formula  case  functional  remark  minimum bond distance r_min(Ti–Si) [angstrom]  d_max(Ti–Si) [angstrom]  interatomic distance of the Ti-Cl bond (substrate to adsorbate) [angstrom]
bare C54-TiSi2(001)  surface Ti atom (bonded to 8 Si, and to Cl of the adsorbate; 0.1 Å above the adsorbate-free surface's top heavy atom; one of 4 alike) beside reacted GeCl4 (split into Ge (on Si) and 4 × Cl (on Ti)), coverage 0.64 per nm²  r2SCAN+rVV10  the thin slab distorts; the surface is metastable, as it has a lower form; other products may be lower  2.60  2.82  2.26